DFT results

BaHfF6 (barium hexafluorohafnate) (Cmme)
functional: HSE
calculated band-gap energy: 9.52 eV

CuInSe2 (copper indium diselenide) (P3m1)
functional: HSE
calculated direct gap Eg^dir: 0.81 eV
lab value: CuInSe2 (I-42d): band gap 1.0 eV

antifluorite beryllium carbide
functional: r²SCAN
magnetic moment per atom: 0.00 μB/atom

BiVO4 (BVO) (Cmcm)
functional: GGA-PBE
calculated band-gap energy: 0.00 eV

Cs2YIO6 (Fm-3m)
functional: r2SCAN+rVV10
formation enthalpy: -1.81 eV per atom

KMgBH6 (I4/mmm)
functional: PET-MAD, harmonic (on a structure that the potential relaxed and DFT didn't)
lowest Γ-point optical phonon frequency from a machine-learned potential (negative if imaginary): -161 cm^-1
ω_max(Γ) (MLIP, no LO-TO splitting): 2436 cm^-1
phonon ω_min over cell-doubling q (ML potential, < 0 if imaginary): -89 cm^-1
largest imaginary phonon frequency from a machine-learning potential (given as negative, 0 if none): -161 cm^-1
highest phonon frequency from a machine-learned interatomic potential: 2449 cm^-1

TiMnFe (Cmcm)
functional: r²SCAN
density: 6.53 g cm⁻³
cohesion energy: 4.32 eV per atom
Fermi-level density of states: 0.577 per eV per atom

SnReCl8 (P2)
functional: r2SCAN+rVV10
density: 3.83 g cm⁻³
cohesion energy: 3.24 eV per atom